1. YMn8Fe4 (Immm, No. 71), vanadium-on-Mn substitution (14-fold site), 1 in 16: DFT (PBEsol) (remark: doubtful) density of states N(E) averaged over approximately E_F ± 0.4 eV 1.332 states/eV per atom, electron spin polarization in an energy window around E_F 4.70 %, net spin magnetization integrated over the cell 8.156 μ_B, largest on-site spin moment 1.266 μ_B
2. W4Cr5 (I4/mmm, No. 139), O_i^{0}, 27-atom cell: TM density of states N(E) averaged over approximately E_F ± 0.4 eV 0.735 states/eV per atom